First-principles data

Crystal & Symmetry & Functional & Theoretical bandgap [eV] \\
\hline
Li$_6$Rh$_2$O$_7$ & #2 & HSE & 1.30 \\